DFT results

crystal & symmetry & system & theory & remark & result \\
\hline
individual Zr atom on the (100) surface of Pt & - & - & transition-state theory on r2SCAN+rVV10 & this method missed its lab check on barriers; the prefactor is assumed, and may be tenfold off & rate per path of exchange with a surface atom (25 °C) 150 s⁻¹; rate per path of exchange with a surface atom (100 °C) 18000 s⁻¹; rate per path of exchange with a surface atom (250 °C) 4.1e+06 s⁻¹; rate per path of exchange with a surface atom (400 °C) 8.3e+07 s⁻¹ \\
Al$_3$InP$_4$ & No. 215 & Mn atom occupying an In lattice site, ordered phase of the alloy & r2SCAN with HSE06 band edges & this method missed its lab check on levels & zero phonon line (electron capture at charge 0) 1.64 eV; relaxation energy (electron capture at charge 0) 0.28 eV; mean phonon energy (electron capture at charge 0) 38 meV; lower bound on the Huang Rhys factor (electron capture at charge 0) 7.4; classical barrier to nonradiative capture (electron capture at charge 0) 1.64 eV; emission width at 300 K (electron capture at charge 0) 0.31 eV \\
clean W(110) surface & - & surface W atom (bonded to 10 W, and to B and Cl of the adsorbate; level with the adsorbate-free surface's top heavy atom; one of 2 alike) beside the adsorbed product of the step BCl3 → BCl2* + Cl*, surface concentration Γ = 0.88 nm⁻² & r2SCAN ΔSCF on r2SCAN+rVV10 geometries & its lab check passed, but had no case like this; the product may have lower forms & core-level W 4f7/2 binding energy (from the Fermi level, calibrated to one measured line) 31.26 eV; core-level W 4f7/2 binding-energy shift (relative to the substrate's own line) -0.13 eV; initial-state part of the W 4f7/2 shift (relative to the substrate's own line) 0.02 eV; final-state (screening) part of the W 4f7/2 shift (relative to the substrate's own line) -0.15 eV \\
a-Ga-Zn-O (cation ratio Ga:Zn = 2:1) & - & O atom (bonded to 2 Ga and 1 Zn at 1.85 to 1.98 Å), defect-free, melt-quenched sample 6 & HSE06 on r2SCAN geometries & such values missed their lab check; a learned potential made the glass; the sign means little, as η is near 1 & quadrupole coupling C_Q of ¹⁷O -5.48 MHz \\
SiI$_2$CH$_3$* decomposition to SiICH$_3$* + I* on the Si termination of C49-TiSi$_2$(021) in the a < c < b cell setting & - & - & rev-vdW-DF2 & this method missed its lab check; the surface itself rearranges & activation barrier from the adsorbed reactant 0.22 eV \\
amorphous In-Zn oxide (In:Zn = 5:1) & - & O atom (bonded to 4 In; 3.25 Å from the defect) at interstitial H (charge -1; as a hydroxyl; nearest metals Zn at 2.5 Å, Zn at 2.7 Å, In at 2.8 Å, In at 2.8 Å and In at 2.9 Å) & LAK on r2SCAN geometries & such values missed their lab check; a learned potential made the glass; it may ionize in a larger cell; metals trap two of the electrons, and in HSE06 such forms are almost never as stable as charge +1 & quadrupole coupling C_Q of ¹⁷O 2.28 MHz \\
diamond cubic Si & - & substitutional Au dopant neighboring a substitutional In dopant, ground-state configuration in each charge state & DD-r2SCAN & - & relaxation volume (charge +1, Fermi level at the valence band top) 13.9 Å³; relaxation volume (charge +1, Fermi level at the conduction band bottom) 11.2 Å³; slope of the formation energy with tensile biaxial strain in the (001) plane (charge +1, Fermi level at the valence band top, minimum over orientations) -145 meV/%; slope of the formation energy with tensile biaxial strain in the (001) plane (charge +1, Fermi level at the valence band top, maximum over orientations) -91 meV/%; slope of the formation energy with tensile strain under uniaxial stress along [110] (charge +1, Fermi level at the valence band top, minimum over orientations) -127 meV/%; slope of the formation energy with tensile strain under uniaxial stress along [110] (charge +1, Fermi level at the valence band top, maximum over orientations) -8 meV/% \\
the gas-phase ligand exchange Ni(dmap)2 + SiH(CH3)3 → NiH(dmap) + Si(CH3)3(OCH(CH2N(CH3)2)(CH3)) & - & dmap: 1-dimethylamino-2-propoxide & ωB97X-D3(BJ) & - & activation entropy at 298 K and 1 bar (from separated reactants, triplet path) -173.1 J/(mol K); zero-point contribution to the activation enthalpy (from separated reactants, triplet path) 2.6 kJ/mol \\
reaction Ta((CH3)3CN)(HN(CH3)2)(N(CH3)2)2N* → Ta((CH3)3CN)(N(CH3)2)2N* + HN(CH3)2* on N-terminated ε-TaN(10-11) & - & - & optB88-vdW//rev-vdW-DF2 & the same calculation in rev-vdW-DF2 missed its lab check & activation barrier from the adsorbed reactant 0.40 eV \\
rutile SnO2 & P42/mnm & N on O's site next to Sb on Sn's site, in its lowest form at each charge & r2SCAN meta-GGA & not checked against measurements & lowest principal value of the elastic dipole (positive if it expands the crystal) (charge 0) -0.9 eV; middle principal value of the elastic dipole (positive if it expands the crystal) (charge 0) -0.8 eV; highest principal value of the elastic dipole (positive if it expands the crystal) (charge 0) 0.3 eV \\
F-covered AlN(0001) (3 F per 4 topmost Al) & - & Si atom (bonded to 3 C and N) of intact adsorbed SiMe3(NMe2), surface concentration Γ = 1.00 nm⁻² & r2SCAN+rVV10 & the slab has an unscreened polarization field; a bond of the surface opens & shortest bond length Si-C 1.85 Å; longest bond length Si-C 1.88 Å; bond length Si-N 1.91 Å; height above the adsorbate-free surface's top heavy atom 1.5 Å \\
fluorinated monoclinic ZrO$_2$(-111) surface at a F coverage of 18.0 nm⁻² & - & reaction Zr* + F* + H2(g) → ZrH* + HF(g) at a top Zr atom (originally bonded to 6 F; already out on the surface, 6.4 Å from its lattice site), on a reconstructed surface, cell area 1.33 nm² & r2SCAN+rVV10 & not checked against measurements; includes a rearrangement of the surface; the surface has many rebuilt forms, and lower ones may exist; the surface is metastable, as it has a lower form & reaction energy of the ligand's uptake 2.05 eV \\
Mo/o-ZrO$_2$/Mo stack in short circuit ((001)-oriented Pca2_1 film, (110)-oriented metal) & - & 8 cation planes thick, bcc Mo strained to fit the film, abrupt single-domain model, polarization counted from cubic fluorite, with 1/2 F added for each outermost cation at its top interface, at the top electrode & r2SCAN+rVV10 & this method missed its lab check; includes any change in the interface's bonding & change in the electron barrier on polarization switching (pointing away from the electrode minus toward it) -0.08 eV; effective screening length -0.006 Å \\
tungstenite (S$_2$W) & No. 194 & B interstitial & HSE06 hybrid DFT & this charge state isn't settled & distance from the B atom to its nearest neighbour, S (charge -2) 1.71 Å \\
bare bixbyite Y2O3(111) & - & reaction Y(OCH3)3* + 3 H* (on O) → Y vacancy holding 3 H + Y(OCH3)3(g) at a top Y atom (originally bonded to 5 O), 1.94 nm² cell & HSE06-D3(BJ)//r2SCAN+rVV10 & not checked against measurements & desorption energy of the etch product 7.45 eV \\
Al–N bond cleavage in Al(NH$_2$)$_2$(NH$_3$)-NHAl(NH$_2$)$_2$(NH$_3$) (a cluster model of AlN) by HF together with H$_3$O⁺ in aqueous solution & - & extra explicit H2O: 3, etchant: 1 mol/L, preassociated, pathway: metal binds incoming ligand first & B3LYP-D4/C-PCM & this method missed its lab check; the metal has fewer neighbors than in many solids, so may react far more easily than its film; the metal may hold too few waters; ωB97M-V's barriers on metals are below measured ones; forms with a further bridge, which can be much lower, were left out & Gibbs energy rise at 25 °C (between the two points that set ωB97M-V's barrier) 70.2 kJ/mol \\
clean GaAs (110) facet & - & reaction AsH3(g) → AsH2* + H* (dissociative adsorption; AsH2 goes to the Ga atom and H to the P atom) at two bonded surface atoms (bare Ga and bare P), slab model with a 1.35 nm² lateral cell & rev-vdW-DF2//r2SCAN+rVV10 & not checked against measurements & adsorption energy before reaction (negative if bound) -0.51 eV; reaction energy (from the separated reactants to the product) 0.23 eV; reaction energy (from the separated reactants to the product, at the best site found) -0.97 eV \\
AlCV$_2$ & No. 194 & N at a vacancy trap on the V sublattice, N coordinated by 3 Al and 2 V, vacancy formation energy included, N referenced to N$_2$ gas and removed V to elemental V & r2SCAN meta-GGA & not checked against measurements & solution energy (without zero-point energy) 2.86 eV; solution energy (with zero-point energy) 2.89 eV \\
fluorine at the site of an oxygen dangling bond backed by one Si near the a-SiO$_2$/ML MoS$_2$ interface & - & a-SiO$_2$ side of interface 1, d = 0.5 Å & HISS & one site in one model; shallow levels aren't counted & stable charge across the gap of monolayer MoS2 0.00 e \\
amorphous Ga2O3 & - & O atom (neighbours Ga at 1.85 Å (which has 4 O), Ga at 1.88 Å (4 O), Ga at 1.88 Å (2 O); 2.6 Å from the defect) at an O vacancy holding one H (charge 0; as H on metal; the missing O was bonded to 3 Ga; nearest metals Ga at 1.9 Å, Ga at 2.2 Å, Ga at 2.3 Å, Ga at 3.0 Å and Ga at 3.5 Å) & LAK on r2SCAN geometries & a learned potential made the glass; this form is never the stable one in HSE06 & net s spin on the atom (in its PAW sphere) 0.009 electrons; net p spin on the atom (in its PAW sphere) 0.050 electrons \\
bixbyite In$_2$O$_3$ & No. 206 & Os atom occupying an In lattice site, charge +2, spin 3/2, on the In site with 6 O at a mean 2.18 Å, about S6 symmetry, nucleus: Os with 6 O at 1.97 to 1.98 Å, part of the defect and with the most spin & PBEsol on HSE06 geometries & transition-metal guests' couplings missed their lab check; much of the isotropic part may be the PAW potential's error; the PAW potential made test molecules' isotropic parts too large; the orbital term is left out, and may be large; the isotropic part lacks core polarization & isotropic ¹⁸⁹Os hyperfine coupling a -153 MHz \\
Ni-terminated δ-Ni$_2$Si(100) with Rh substituted for one Ni atom 0.7 Å below the surface & - & axis convention b < a < c & RPBE on rescaled rev-vdW-DF2 geometries & the same calculation in rev-vdW-DF2 missed its lab check on pure metals; the clean slab may be magnetic & substitution energy (Rh taken from solid Rh, Ni returned to ferromagnetic solid Ni) -0.25 eV \\
Al(C$_2$H$_5$)$_2$(acetylacetonate) adsorbed on Al-terminated NiAl(100) & - & acac: acetylacetonate & detailed balance with unit sticking on rev-vdW-DF2 & this method missed its lab check on binding energies & log10 of the desorption rate constant in s⁻¹ (200 °C) -13.7; log10 of the desorption rate constant in s⁻¹ (300 °C) -7.8; log10 of the desorption rate constant in s⁻¹ (400 °C) -3.6 \\
rearranged form of amorphous Si3N4 with F and NH & - & one impact of a neutral 15 eV Ar atom, incident along the normal, aimed at a point 0.1 Å from the middle of the widest gap between the top atoms, on a line that passes 0.24 Å from H 1.7 Å below the top and 0.37 Å from N 2.5 Å below the top, slab at 0 K, depths below the host's highest atom, negative above it & r2SCAN molecular dynamics & one trajectory, not a mean; a learned potential made the glass & distance from the projectile to its nearest atom (at 1.3 fs) 2.97 Å; distance from the projectile to its nearest atom (at 8.8 fs) 2.33 Å; distance from the projectile to its nearest atom (at 16.3 fs) 1.77 Å; distance from the projectile to its nearest atom (at 24.3 fs) 1.77 Å; distance from the projectile to its nearest atom (at 29.4 fs) 1.96 Å; distance from the projectile to its nearest atom (at 36.6 fs) 2.13 Å \\